We ran HSE06 ΔSCF on r2SCAN+rVV10 geometries on a surface As atom (bonded to 3 Ga, and to Zr of the adsorbate; 0.2 Å below the adsorbate-free surface's top heavy atom) beside intact adsorbed Zr(NMe2)4 on clean GaAs(110) surface (adsorbed at an areal density of 0.74/nm²) (remark: its lab check passed, but had no case like this; its calibration, in a metal, may not carry over) and found that its As 3d5/2 core-level binding energy (CLBE, from the surface's pre-adsorption vacuum level, aligned to one measured peak) is 45.35 eV.